Computed values

Calculations on CuAuSn (I4mm) with DFT-HSE06 yield a formation energy of -0.03 eV per atom. Calculations on Nb$_{2}$Hf$_{2}$TiTaSi$_{4}$ (P2/m, no. 10) with DFT-r2SCAN yield a volume of 16.3 Å³ per atom. Calculations on Pt$_{5}$Ag$_{3}$ (Amm2, no. 38) with MACE-MPA-0 (machine-learned potential) yield a G$_{H}$ of 42.10 GPa, a VRH Young's modulus of 115.5 GPa, a ν (Hill average) of 0.372, an isotropic aggregate V$_{P}$ of 3.538 km/s, an aggregate shear-wave velocity V$_{S}$ of 1.596 km/s and a θ$_{D}$ from the mean sound velocity of 211.3 K. With DFT-r2SCAN, we obtain for AgPd$_{2}$W (P4/mmm, no. 123) (+0.75% biaxial strain in the (001) plane) (remark: without LO-TO splitting) a highest-frequency Γ mode without LO–TO splitting of 207 cm-1.